{"compound": "Y₆Rh₂Sn", "space_group": "Immm", "method": "DFT-r2SCAN", "ħω_p [eV]": 1.71, "RMS Fermi velocity [×10⁵ m/s]": 2.16, "resistivity–mean free path product (ρλ) [×10⁻¹⁶ Ω m²]": 40.0, "smallest intraband plasma frequency [eV]": 1.48, "highest plasma frequency ωp in any direction [eV]": 2.04, "figure of merit ρλ along the optimal transport axis [×10⁻¹⁶ Ω m²]": 27.4}